Q: What does r2SCAN+rVV10 give for KCuZrTe3 (Cmcm)?
A: The volume is 29.0 Å³ per atom.

Q: What does DFT (r2SCAN) give for AlRuSc (I4mm)?
A: The volume is 16.4 Å³ per atom.

Task: estimate the DFT (r2SCAN) result for SmNiSi3 (Cmmm).
Answer: volume 16.7 Å³ per atom

Q: What does r2SCAN+rVV10 give for ZrBaTeO<sub>6</sub> (P-31c)?
A: The volume is 16.0 Å³ per atom.